Calculated properties

Crystal & Symmetry & System & Theory & Remark & Result \\
\hline
Si(110) slab with H atoms on the remaining surface sites & - & band of the Si-H stretch of SiH bonded to three Si (3 modes per cell) at the reacting site after the step SiH2Cl2(g) → SiHCl2* + H* (at two bonded surface atoms (bare Si and bare Si)), 1.3 nm² surface cell & rev-vdW-DF2 & the product may have lower forms & harmonic wavenumber (intensity-weighted mean) 2086 cm-1 \\
non-polar orthorhombic (Pbcn) Hf0.5Zr0.5O2 with Sb on 6.25% of the cation sites and compensating vacancies on 1.56% of the O sites & - & stress-free, one quasi-random Hf15Zr15Sb2O63 cell & r2SCAN+rVV10 & not checked against measurements & theoretical band gap (counting any defect levels) 2.43 eV \\
α-cristobalite SiO$_{2}$(101) surface with 4.9 single silanol groups per nm² & - & surface O atom (bonded to H and Si, and to B of the adsorbate; donating an H bond to O; level with the adsorbate-free surface's top heavy atom) beside intact adsorbed BH3, 0.61 nm⁻² coverage & r2SCAN ΔSCF on r2SCAN+rVV10 geometries & its lab check passed, but had no case like this & core-level O 1s binding energy (from the vacuum level of the adsorbate-free surface, calibrated to one measured line) 539.86 eV; core-level O 1s binding-energy shift (relative to the substrate's own line) 1.89 eV; initial-state part of the O 1s shift (relative to the substrate's own line) 1.56 eV; final-state (screening) part of the O 1s shift (relative to the substrate's own line) 0.33 eV \\
gaseous GeH(NMe2) & - & name: (dimethylamido)hydridogermanium & CCSD(T)//ωB97X-D3(BJ) & not checked against measurements & vertical ionization energy 8.70 eV; adiabatic ionization energy 8.33 eV; adiabatic electron affinity 0.23 eV; anion vertical detachment energy 0.49 eV \\
amorphous In-Ga-Zn-O (In:Ga:Zn = 5:1:3) & - & O atom (bonded to 3 In and 1 Zn at 1.86 to 2.23 Å), pristine, quenched model 1 & DFT (r2SCAN) & such values missed their lab check; a learned potential made the glass & quadrupole coupling C_Q of ¹⁷O -1.71 MHz; field-gradient asymmetry η 0.59 \\
Ir(CH$_{2}$CHCH$_{2}$)(CO)$_{3}$* → Ir(CO)$_{3}$* + CH$_{2}$CHCH$_{2}$* on Ir(111) & - & - & optB88-vdW//rev-vdW-DF2 & this method puts whole depositions too far uphill; a bond is so stretched that an adsorbate may be little more than its pieces; a ligand is bound by another atom than usual & reaction energy (each species adsorbed separately) -0.51 eV \\
aqueous equilibrium [SnF3]⁻ + F⁻ ⇌ [SnF4]²⁻ & - & - & LC-ωPBE-D3(BJ)/SMD//B3LYP-D4 with no outer waters & the same calculation in ωB97M-V/SMD missed its lab check; the method's mean absolute error on like measurements is 8.8 log units & log10 of the binding constant at 25 °C 0.4 \\
NH$_{2}$- and NH-covered beta-phase Si$_{3}$N$_{4}$(0001) (6.0 and 6.0 per nm², respectively) & - & surface N atom (bonded to 2 H and Si, and to W of the adsorbate; donating 2 H bonds to N; 0.1 Å below the adsorbate-free surface's top heavy atom) beside intact adsorbed WF6, 0.67 nm⁻² coverage & r2SCAN on r2SCAN+rVV10 geometries & - & Bader charge of N (ground state) -1.56 e; Bader charge of N (with the core hole, counting its charge) -1.43 e \\
wet-etch step in which aqueous HF$_{2}$⁻ breaks the Sc-O bond of the Sc$_{2}$O$_{3}$ cluster model Sc(OH)F(H$_{2}$O)-OSc(OH)$_{2}$(H$_{2}$O) & - & pathway with the entering group first bound to the metal, at 1 M etchant with 3 more explicit waters & ωB97M-V/C-PCM//B3LYP-D4 & this method missed its lab check; the metal has fewer neighbors than in many solids, so may react far more easily than its film; the metal may hold too few waters; ωB97M-V's barriers on metals are below measured ones; forms with a further bridge, which can be much lower, were left out & Gibbs energy barrier at 25 °C (largest rise from the reactants or any minimum reached first) 63.1 kJ/mol; log10 of the Eyring rate per bond in s⁻¹ (25 °C, 1 mol/L of etchant) 1.7 \\
H atom transfer from adsorbed SiH$_{3}$CH$_{3}$ to the Si-terminated NiSi$_{2}$(111) surface, leaving SiH$_{2}$CH$_{3}$* & - & - & rev-vdW-DF2 & not checked against measurements & reaction energy (each species adsorbed separately) -0.75 eV \\
H-Ge(111) surface with each top Ge atom singly terminated & - & etch step (*Ge)3GeH + NH3(g) → (*Ge)2GeH(NH2) + *GeH (NH3 breaking the Ge-Ge back bond), cell area 1.25 nm² & transition-state theory on r2SCAN+rVV10 & this method missed its lab check on barriers & log10 of the rate of crossing the barrier in s⁻¹ (from the gas at 1 Torr, per free site, 25 °C) -28.6; log10 of the rate of crossing the barrier in s⁻¹ (from the gas at 1 Torr, per free site, 250 °C) -15.2; log10 of the rate of crossing the barrier in s⁻¹ (from the gas at 1 Torr, per free site, 600 °C) -7.9; log10 of the rate constant of crossing the barrier in s⁻¹ (from the adsorbed state, 25 °C) -22.2 \\
BeTe & F-43m & twin lamella three spacings thick on (111), both faces together & PBEsol on r2SCAN geometries & - & step in an electron's potential energy across the fault (going towards the cation face) -0.046 eV \\
surface reaction TaI5(ads) + AlCl2(ads) → TaI4(ads) + AlCl2I(ads) on Al-terminated Al3Ta(110) & - & - & harmonic transition-state theory on r2SCAN+rVV10//rev-vdW-DF2 & the same calculation in rev-vdW-DF2 missed its lab check on barriers; a lower minimum lies just before the saddle & log10 of the forward rate constant in s⁻¹ (200 °C, per site at unit coverages) 13.0; log10 of the forward rate constant in s⁻¹ (300 °C, per site at unit coverages) 13.0; log10 of the forward rate constant in s⁻¹ (400 °C, per site at unit coverages) 12.8 \\
amorphous InGaZnO4 of low density (5.53 g/cm³) & - & O atom (bonded to 1 In, 1 Ga and 1 Zn; 2.96 Å from the defect) at an O vacancy holding one H (charge -1; as H on metal; the missing O was bonded to 2 In and 1 Zn; nearest metals In at 2.0 Å, In at 2.1 Å, Zn at 2.7 Å, Zn at 3.5 Å and In at 3.6 Å) & HSE06 on r2SCAN geometries & such values missed their lab check; a learned potential made the glass; it may ionize in a larger cell; metals trap two of the electrons, and in HSE06 such forms are almost never as stable as charge +1 & quadrupole coupling C_Q of ¹⁷O 5.30 MHz \\
a-GaZnO (Ga:Zn = 1:2) & - & O atom (bonded to 1 Ga and 3 Zn; 2.95 Å from the defect) at interstitial H (charge -1; as H on metal; nearest metals Zn at 1.6 Å, Zn at 1.7 Å, Zn at 2.9 Å, Ga at 3.0 Å and Zn at 3.2 Å) & DFT (r2SCAN) & such values missed their lab check; a learned potential made the glass; usually not the lowest form at this charge & quadrupole coupling C_Q of ¹⁷O -1.76 MHz; field-gradient asymmetry η 0.77 \\
Si solute at the (11$\bar{2}$1)[1$\bar{1}$00] STGB in hcp Ru & - & substitutional at Ru site, 4.77 solute atoms/nm² & PBEsol + Landauer transport & the same calculation in r2SCAN missed its lab check on pure metals' clean boundaries; the solute changed the boundary's structure; may not be converged & specific resistance added to the clean boundary's 0.305 fΩ m²; specific resistance 0.703 fΩ m²; mean electron reflection probability 52.4 %; Landauer conductance per area 0.7455 ×10¹⁵ S/m² \\
amorphous HfO2 and amorphous SiO2 between TiN(001) electrodes with 1.7 more O per nm² & - & interstitial F (1.8 Å into the amorphous HfO2 from the electrode's outer plane; nearest its centre are F at 0.0 Å, Ti at 2.0 Å and Hf at 2.1 Å) in a stack & PBEsol on r2SCAN geometries & atoms' shifts narrowly missed their lab check; one small model of the interface; includes a wider rearrangement of the stack & initial-state Ti 2p binding-energy shift caused by the defect (one atom 2.0 Å from the defect's centre) 0.14 eV; initial-state Hf 4f binding-energy shift caused by the defect (one atom 2.1 Å from the defect's centre) 0.36 eV; initial-state O 1s binding-energy shift caused by the defect (one atom 2.3 Å from the defect's centre) -0.44 eV; initial-state N 1s binding-energy shift caused by the defect (one atom 2.6 Å from the defect's centre) -0.20 eV; initial-state O 1s binding-energy shift caused by the defect (one atom 2.7 Å from the defect's centre) -0.31 eV; initial-state N 1s binding-energy shift caused by the defect (one atom 2.7 Å from the defect's centre) -0.14 eV \\
breakdown of Si$_{3}$H$_{8}$ already adsorbed on Co/Si-terminated CoSi(100) into SiH$_{3}$SiH$_{2}$* and SiH$_{3}$* & - & - & harmonic transition-state theory on RPBE//rev-vdW-DF2 & it probably has a faster way to split & log10 of the backward rate constant in s⁻¹ (300 °C, per site at unit coverages) 7.1; log10 of the reaction probability per collision from the gas (300 °C) 0.0 \\
Ge1 Si3 & P$\bar{4}$m2 & Hf atom occupying a Si lattice site ($\mathrm{Hf_{Si}}$), ordered alloy, 2g site coordinated by 2 Si and 2 Ge, mean distance 2.38 Å & r2SCAN with HSE06 band edges & this method missed its lab check & only stable charge 0.00 e \\
gas-phase ligand-exchange reaction InF$_{3}$ + Si$_{2}$H$_{6}$ → InHF$_{2}$ + SiH$_{3}$SiH$_{2}$F & - & - & transition-state theory with Eckart tunneling on CCSD(T)//ωB97X-D3(BJ) & not checked against measurements; overstated, as the saddle lies below the reactants; its basis overbinds saddles with such heavy atoms, so the barrier is probably too low & log10 of the rate constant in cm³ molecule⁻¹ s⁻¹ (100 °C, high-pressure limit) -12.9; log10 of the rate constant in cm³ molecule⁻¹ s⁻¹ (200 °C, high-pressure limit) -13.2; log10 of the rate constant in cm³ molecule⁻¹ s⁻¹ (300 °C, high-pressure limit) -13.3; log10 of the rate constant in cm³ molecule⁻¹ s⁻¹ (400 °C, high-pressure limit) -13.3 \\
amorphous In-Ga-Zn-O (In:Ga:Zn = 5:1:6) & - & O atom (of a hydroxyl; neighbours In at 2.16 Å (which has 6 O), Zn at 2.16 Å (5 O), Zn at 2.18 Å (5 O); H at 0.966 Å; 0.97 Å from the defect) at interstitial H (charge +1; as a hydroxyl; nearest metals Zn at 2.6 Å, Zn at 2.6 Å, In at 2.6 Å, Zn at 2.8 Å and Zn at 2.8 Å) & LAK with a full core hole on r2SCAN geometries & such values missed their lab check; a learned potential made the glass; includes a lasting rearrangement of the glass & shift of the onset of the O K-edge absorption (relative to the same atom without the defect) 1.28 eV; shift of the centroid of the O K-edge absorption (relative to the same atom without the defect) 0.83 eV \\
gas-phase ligand-exchange reaction SiHCl$_{3}$ + SiH$_{2}$Cl$_{2}$ → SiCl$_{4}$ + SiH$_{3}$Cl & - & - & transition-state theory with Eckart tunneling on ωB97M-V//ωB97X-D3(BJ) & not checked against measurements & log10 of the rate constant in cm³ molecule⁻¹ s⁻¹ (100 °C, high-pressure limit) -41.2; log10 of the rate constant in cm³ molecule⁻¹ s⁻¹ (200 °C, high-pressure limit) -35.6; log10 of the rate constant in cm³ molecule⁻¹ s⁻¹ (300 °C, high-pressure limit) -31.9; log10 of the rate constant in cm³ molecule⁻¹ s⁻¹ (400 °C, high-pressure limit) -29.3 \\
dissociative attachment process e + HfBr$_{2}$ → Br⁻ + HfBr in the gas phase & - & - & PBE0-D3(BJ)//ωB97X-D3(BJ) & not checked against measurements & thermochemical threshold energy at 0 K 1.36 eV \\
amorphous In-Ga-Zn-O (In:Ga:Zn = 4:1:1) & - & Zn atom (neighbours O at 1.91, 2.00, 2.03 and 2.43 Å; H at 1.81 Å; nearest metal Ga at 2.98 Å; 1.81 Å from the defect) at interstitial H (charge 0; as H on metal; nearest metals Zn at 1.8 Å, Zn at 2.3 Å, Zn at 2.3 Å, Ga at 2.3 Å and Ga at 2.5 Å) & LAK on r2SCAN geometries & a learned potential made the glass; the structure isn't a minimum in HSE06; the isotropic part lacks core polarization; this form is never the stable one in HSE06 & isotropic ⁶⁷Zn hyperfine coupling 22.3 MHz; principal ⁶⁷Zn hyperfine value (smallest in size) 11.9 MHz; principal ⁶⁷Zn hyperfine value (middle in size) 14.1 MHz; principal ⁶⁷Zn hyperfine value (largest in size) 40.7 MHz \\
polar orthorhombic (Pca21) HfO$_{2}$ with In on 6.25% of the cation sites and compensating vacancies on 1.56% of the O sites & - & (111) thin film under 0% epitaxial strain, equal biaxial, one Hf$_{30}$In$_{2}$O$_{63}$ SQS supercell, single-domain, Cartesian 1 along the longest lattice vector of the polar cell, 3 along +P with fluorite as the zero of polarization & r2SCAN+rVV10 & not checked against measurements & elastic constant C44 92 GPa; elastic constant C55 89 GPa; elastic constant C66 125 GPa \\
Ag_4 cluster on the clean W-terminated WC(0001) surface & - & energetically preferred 3D or upright adsorption geometry & r2SCAN+rVV10 & - & shortest Ag-Ag distance within the cluster 2.73 Å; shortest distance to a surface W atom 2.78 Å; net Bader charge on the cluster -0.69 e; net Hirshfeld spin moment on the cluster 0.0 μB; adhesion energy against the free cluster frozen in this shape (positive if bound) 7.77 eV \\
single Ru adatom on the W(110) surface whose outermost layer is one-quarter Ga & - & - & transition-state theory on PBEsol with r2SCAN+rVV10's prefactor & not checked against measurements; the added element's arrangement is assumed & rate per path of hopping in the easiest direction (25 °C) 4.4e-09 s⁻¹; rate per path of hopping in the easiest direction (100 °C) 5.9e-05 s⁻¹; rate per path of hopping in the easiest direction (250 °C) 3.0 s⁻¹; rate per path of hopping in the easiest direction (400 °C) 1200 s⁻¹ \\
reconstructed bare β-Ga$_{2}$O$_{3}$(010) after substitution of F for O (2.9 O sites per nm², 2 F per site) & - & reaction O(surface) + 2 HF(g) → 2 F(surface) + H2O(g), 1.37 nm² supercell & r2SCAN+rVV10 & not checked against measurements; a rebuilt layer, which a real surface needn't reach & mean reaction energy (from zero up to this coverage) -2.51 eV; mean reaction energy (from 0.7 per nm² up to this coverage) -2.51 eV \\
amorphous In-Ga-Zn oxide (In:Ga:Zn = 3:1:1) & - & Zn atom (neighbours O at 1.88, 1.94, 1.96 and 2.02 Å; nearest metal Ga at 2.90 Å), defect-free, quenched sample 3 & r2SCAN ΔSCF & not checked against measurements; a learned potential made the glass & core-level Zn 2p binding-energy shift (relative to its element's mean in the defect-free film) 0.08 eV \\
the gas-phase dissociation CHClBrI⁻ (in loosely held pieces) → CClBrI⁻ + H & - & - & ωB97M-V//ωB97X-D3(BJ) & not checked against measurements & dissociation energy at 0 K 3.20 eV \\
B- and P-doped silica glass with B:P:Si = 3:2:14 (simulated as Si$_{28}$B$_{6}$P$_{4}$O$_{75}$) & - & reaction B-O + HF → B-F + H-O of one molecule with one B-O bond, search over bonds of this kind, lowest result & r2SCAN on r2SCAN+rVV10 geometries & barely checked against measurements; the glass is a bond-switching model; probably about 0.2 eV too low, to judge by coupled cluster on molecules; the molecule may have easier ways to react; the attacked bond doesn't fully break & transition-state energy (relative to the free gas and the empty glass) 0.66 eV \\
rock salt tantalum carbide & Fm$\bar{3}$m & interstitial O ($\mathrm{O_{i}}$), in the lowest-lying minimum on its diffusion path & DFT (r2SCAN) & not checked against measurements & relaxation volume 11.0 Å³ \\